1. GaN(0001), with OH on three in four of the top Ga atoms and H2O on the rest, (dimethylamino)trimethylsilane adsorbed, 1.05 nm² cell, gas at 10 Pa: transition-state theory on ωB97M-V//r²SCAN+rVV10 (remark: not checked against measurements; the polar slab has an unscreened field; the slab has a lower form) log10 θ_mol,eq (fractional, non-reactive) at 250 °C -8.2
2. pristine Ag(111) surface, etch step SF6(g) → 3 F (each on 2 Ag) + SF3 (near the surface, with no covalent bond to it), where the SF3 is held as a cation (SF6 breaking its S-F bond), periodic surface cell, 1.15 nm² in area: r²SCAN+rVV10 (remark: a structure isn't fully relaxed) F-S separation at the saddle point (bond broken in the reaction) 1.77 Å, lower bound on the magnitude of the transition-state imaginary frequency 328 cm^-1
3. a free-standing (100) film of 6 cation layers cut from rock salt (Fm-3m) MgO, bare: PBEsol on r²SCAN+rVV10 geometries (remark: not checked against measurements) E_surf (mean of both faces) 1.00 J/m², energy relative to the bulk rock salt (Fm-3m) phase 182.2 meV per cation, absolute difference in E_vac between the top and bottom surfaces 0.01 eV
4. clean Ge(001)-2×1, reaction PH3(g) → PH2* + H* (dissociative adsorption; PH2 goes to the Ge atom and H to the Sn atom) at neighbouring atoms of two dimers in one row (bare Ge and bare Sn), 2.56 nm² cell: transition-state theory on RPBE//r²SCAN+rVV10 (remark: r2SCAN+rVV10 missed its lab check on barriers) lg(r/s⁻¹) per free surface site, gas → TS, 1 Torr, 300 °C -2.2, lg(r/s⁻¹) per free surface site, gas → TS, 1 Torr, 400 °C -1.5, lg(r/s⁻¹) per free surface site, gas → TS, 1 Torr, 500 °C -1.0, log k (base 10, s⁻¹) referenced to the adsorbed state, T = 300 °C 5.6, log k (base 10, s⁻¹) referenced to the adsorbed state, T = 400 °C 6.6, log k (base 10, s⁻¹) referenced to the adsorbed state, T = 500 °C 7.4
5. reaction iPr-dad* → 2 CH3CH(CH3)NCH* on Al/Co-terminated CoAl(110), iPr-dad: 1,4-diisopropyl-1,4-diazabutadiene: rev-vdW-DF2 (remark: not checked against measurements) surface reaction energy ΔE, each adsorbate in its own cell -0.56 eV
6. initially clean Al(100) after adsorption of 6.3 H atoms per nm², reaction 1/2 H2(g) → H(surface), periodic surface cell, 1.27 nm² in area: rev-vdW-DF2//r²SCAN+rVV10 (remark: r2SCAN+rVV10 missed its lab check) average ΔE of reaction over the coverage range from zero to the present coverage 0.03 eV, average ΔE of reaction over the coverage range from 3.1 per nm² to the present coverage 0.02 eV
7. SeI⁺ formation from gas-phase SeHI (e⁻ + SeHI → SeI⁺ + H + 2e⁻): CCSD(T)//ωB97X-D3(BJ) (remark: not checked against measurements) thermochemical reaction threshold ΔE(0 K) 11.71 eV
8. H at a subsurface interstitial site of Ru(0001), H areal density 1.7 nm⁻², energetically preferred site between 2.15 and 4.3 Å deep: rev-vdW-DF2 ν_min(H) (lowest of 3 modes, fixed host) 870 cm^-1, frequency ν of the second stiffest of the three localized H modes with the host held fixed 965 cm^-1, wavenumber ν̃ of the highest of three localised hydrogen vibrations in a static lattice 972 cm^-1